Hf2CH (R-3m), (10-10) surface, 3.8 Å film | PBEsol | E_vac − EF 3.98 eV
PTaC2, Sn substituting for P (4-fold site) in a sheet, 1 in 8 | PBE (remark: doubtful) | E_vac − EF 5.60 eV
Au, slab model of the (111) surface, approximately 12 Å thick | PBEsol | E_vac − EF 5.29 eV
β-Nb2N(11-20), 5.2 Å thin film | LDA | E_vac − EF 3.88 eV
YS, (001) film, about 11 Å thick, with Sc for the outermost Y | HSE06 (remark: doubtful: this k-mesh is coarse for a metal) | E_vac − EF 2.57 eV
Ga2Al3Sb5 (C2), (100) surface, 4.9 Å film | PW91 (remark: doubtful) | E_vac − EF 4.37 eV
cubic BAs(110) (No. 216), 5.1 Å thin film | HSE03 | E_vac − EF 5.82 eV
3R-MoSSe (No. 160), atomically thin sheet, N = 4 layers | PBE+D3(BJ) (remark: doubtful) | E_vac − EF 5.72 eV
CdGeSe3 (No. 160), atomically thin sheet, 1 layer thick | r2SCAN (remark: doubtful) | E_vac − EF 6.52 eV
khatyrkite (Al2Cu), (101) facet, 9.4 Å thin film | PBEsol | E_vac − EF 4.59 eV
Pd2GeSi(010) (No. 31), 11.6 Å thin film | r2SCAN | E_vac − EF 4.77 eV
AuCuAl2 (P21/m), (001) surface, 12.6 Å film | LDA | E_vac − EF 4.52 eV
NiAgCu2(100) (No. 119), 7.4 Å thin film | PBEsol | E_vac − EF 4.72 eV
Fe2Co, slab model of the (010) surface, parent-cubic {110} orientation, thickness of about 8 Å, with replacement of the outermost iron by manganese | r2SCAN | E_vac − EF 4.69 eV
CoPtSi4 (R-3m), (11-20) surface, 5.9 Å film | PBE | E_vac − EF 4.87 eV
NbIr3(111) (No. 221), 6.8 Å thin film | PBE | E_vac − EF 5.14 eV